Simulation summary

Within LDA+SOC, Ta3Nb in Cmmm (with the lattice vectors of NbW3) is found to have a density of states within about 0.2 eV of the Fermi level of 1.340 states/eV per atom and a mean Fermi velocity of 4.710 10⁵ m/s. In the lab, SrRuO3 (perovskite, Pnma) shows an ordered moment of 1.4 μB (for Ru, neutron diffraction). SrRuO3 (SRO) in Imma was studied in revPBE, where its density of states within about 0.2 eV of the Fermi level equals 0.382 states/eV per atom, its spin polarisation near the Fermi level equals -54.15 % and its largest spin moment on one atom equals 1.052 μB. Ti4Co5Pt in P4/mmm was studied in PBEsol, where its density of states within about 0.2 eV of the Fermi level equals 0.963 states/eV per atom. Within vdW-DF-cx, ScAuSe2 in I41/amd is found to have a density of states within about 0.2 eV of the Fermi level of 0.261 states/eV per atom. AlCo3Pd3Fe in P-4m2 was studied in PBE, where its density of states within about 0.2 eV of the Fermi level equals 0.887 states/eV per atom, its spin polarisation near the Fermi level equals -57.16 % and its largest spin moment on one atom equals 3.033 μB. Within LDA, CoFe3B4 in Pm is found to have a density of states within about 0.2 eV of the Fermi level of 0.701 states/eV per atom, a spin polarisation near the Fermi level of -70.05 % and a largest spin moment on one atom of 1.278 μB. Within PBE, SiSb in Fm-3m is found to have a density of states within about 0.2 eV of the Fermi level of 0.440 states/eV per atom, a mean Fermi velocity of 14.04 10⁵ m/s and an energy relative to the P-6m2 structure of -340.5 meV/atom. Pt (platinum) was studied in WC, where its density of states within about 0.2 eV of the Fermi level equals 1.896 states/eV per atom and its mean Fermi velocity equals 4.112 10⁵ m/s. Within PBEsol, BaSi2 in P6/mmm is found to have a density of states within about 0.2 eV of the Fermi level of 0.580 states/eV per atom. Within WC, GaAuLi2 in F-43m (P = 10 GPa) is found to have a density of states within about 0.2 eV of the Fermi level of 0.272 states/eV per atom and a mean Fermi velocity of 10.93 10⁵ m/s. Within rVV10, HgSbS2 in R-3m is found to have a density of states within about 0.2 eV of the Fermi level of 0.514 states/eV per atom and a mean Fermi velocity of 6.083 10⁵ m/s. Hf3Zr in Pmm2 was studied in PBE, where its density of states within about 0.2 eV of the Fermi level equals 0.812 states/eV per atom and its mean Fermi velocity equals 3.325 10⁵ m/s. Within PBE, Ti4HfN5 in R-3m (+2% equibiaxial strain in (0001), other strain components zero) is found to have a density of states within about 0.2 eV of the Fermi level of 0.429 states/eV per atom. Within LDA, Sn6Ni2Co in I4/mmm (-1.6% (001) biaxial strain) is found to have a density of states within about 0.2 eV of the Fermi level of 0.376 states/eV per atom, an energy relative to the unstrained cell of 6.089 meV/atom and a mean in-plane stress, positive in tension of -3.316 GPa. NbO2 (niobium dioxide) in I41/amd (+3% (001) biaxial strain) was studied in PBE, where its density of states within about 0.2 eV of the Fermi level equals 0.337 states/eV per atom, its energy relative to the unstrained cell equals 40.10 meV/atom and its mean in-plane stress, positive in tension equals 16.12 GPa. Sn3Si7 in R3m (-3% biaxial strain in the (0001) plane, other dimensions held) was studied in r2SCAN, where its density of states within about 0.2 eV of the Fermi level equals 0.080 states/eV per atom. Within PBE, LaFe2P2 in I4/mmm (-0.8% biaxial strain in the (001) plane) is found to have a density of states within about 0.2 eV of the Fermi level of 0.759 states/eV per atom, an energy relative to the unstrained cell of 1.614 meV/atom and a mean in-plane stress, positive in tension of -1.887 GPa. Within LDA, Au in Im-3m (remark: doubtful) is found to have a density of states within about 0.2 eV of the Fermi level of 0.275 states/eV per atom. Within WC, MnP-type platinum silicide (P = 3 GPa) is found to have a density of states within about 0.2 eV of the Fermi level of 0.229 states/eV per atom. MnNi in R-3m (on the lattice of RuNi) was studied in revTPSS, where its density of states within about 0.2 eV of the Fermi level equals 1.050 states/eV per atom, its mean Fermi velocity equals 2.789 10⁵ m/s, its spin polarisation near the Fermi level equals -24.35 % and its largest spin moment on one atom equals 3.109 μB. Ag (silver) in R-3m (P = 2 GPa) was studied in optB88-vdW, where its density of states within about 0.2 eV of the Fermi level equals 0.280 states/eV per atom and its mean Fermi velocity equals 13.28 10⁵ m/s. Within rev-vdW-DF2, Ni3CoGe2Si2 in Pm (+0.5% (001) biaxial strain) is found to have a density of states within about 0.2 eV of the Fermi level of 0.281 states/eV per atom. Within LDA, FeCoGa2 in P21 is found to have a density of states within about 0.2 eV of the Fermi level of 0.964 states/eV per atom, a spin polarisation near the Fermi level of -29.74 % and a largest spin moment on one atom of 1.847 μB. NiTi2 in Fm-3m was studied in PW91, where its density of states within about 0.2 eV of the Fermi level equals 1.766 states/eV per atom and its mean Fermi velocity equals 2.153 10⁵ m/s. Sn2Ni3Ag2 in Cm was studied in PBE, where its density of states within about 0.2 eV of the Fermi level equals 0.618 states/eV per atom. Within rev-vdW-DF2, InAu2 in P63/mmc is found to have a density of states within about 0.2 eV of the Fermi level of 0.279 states/eV per atom. Within rev-vdW-DF2, Mo3NbTa in Cm is found to have a density of states within about 0.2 eV of the Fermi level of 0.541 states/eV per atom. A sheet of NbWS2Te2 (-1% biaxial strain in its plane) was studied in rVV10, where its density of states within about 0.2 eV of the Fermi level equals 0.723 states/eV per atom. PtTiSe4 in P2/m (P = 8 GPa) was studied in PBE+D3(BJ) (remark: doubtful), where its density of states within about 0.2 eV of the Fermi level equals 0.276 states/eV per atom. CrTiZrN3 in Imm2 was studied in PBE, where its density of states within about 0.2 eV of the Fermi level equals 0.352 states/eV per atom, its spin polarisation near the Fermi level equals -15.80 % and its largest spin moment on one atom equals 2.124 μB. Within PBEsol, PdPt5Ge2Si in Amm2 (uniaxial strain ε = -1.5% along [010]) is found to have a density of states within about 0.2 eV of the Fermi level of 0.223 states/eV per atom, an energy relative to the unstrained cell of 1.315 meV/atom and a uniaxial stress, positive in tension of -1.768 GPa. In experiments on GaFe3 (Fm-3m), the ordered moment is 1.5 μB (for Fe, 298 K, site A). Within r2SCAN, L12 GaFe3 in Pm-3m is found to have a density of states within about 0.2 eV of the Fermi level of 0.400 states/eV per atom, a mean Fermi velocity of 3.588 10⁵ m/s, a spin polarisation near the Fermi level of -42.68 % and a largest spin moment on one atom of 2.553 μB.